DFT results

r2SCAN with the coupling to phonons gives Li5Si2 (space group R-3m, #166) a γ (r2SCAN) of 2.95 mJ/(mol K²).
r2SCAN with the coupling to phonons predicts that CuPdLiGe (space group F-43m, #216) has a γ (r2SCAN) of 5.29 mJ/(mol K²).